Q: What does WC give for InFeGaF6 (C2, #5) (spins up-down-up-down)?
A: The highest spin moment of any atom is 3.634 Bohr magnetons and the total energy with respect to the ferromagnetically initialised state is 0.865 meV per Fe atom.

Task: estimate the r²SCAN result for ZrCo7 (P-6m2, #187).
Answer: average volume per atom 11.9 Å^3/atom

Q: What does PET-OMat-S (machine-learned potential) give for Ti5In2 (C2/m, #12)?
A: The average volume per atom is 18.4 Å^3/atom.

Q: What does HISS+SOC give for RbAg2AuSe2 (C2/m, #12)?
A: The theoretical smallest valence-to-conduction band gap at the same k-point is 2.897 eV and the harmonic average of the effective mass of holes over crystal directions is 0.551 m_e.